Computed values

formula  case  method  remark  activation energy difference relative to bulk diffusion, along the easiest direction [eV]  activation energy in the easiest direction minus the bulk value, plus the segregation energy [eV]
O diffusion along the Σ19 (116)[1-10] symmetric tilt grain boundary in bcc Mo  -  RPBE  the same calculation in r2SCAN missed its lab check; the path in the bulk is nearly flat, and its top is unsure  0.59  -1.95
chlorine grain-boundary diffusion along the CSL Σ5 (210)[001] symmetric tilt boundary in face-centred cubic copper  -  RPBE  the same calculation in r2SCAN missed its lab check; may depend on the cell's width  -0.38  -1.58
niobium interfacial diffusion at the coincidence-lattice interface of Cu(111) against Si3N4(0001) in its β phase  domain-matched at 9:1 surface unit cells, 0° twist, Si3N4 carrying strains of -0.3% and -0.3%  DFT (PBEsol)  the same calculation in r2SCAN missed its lab check; an idealized interface; may depend on the cell's width  -0.07  -0.76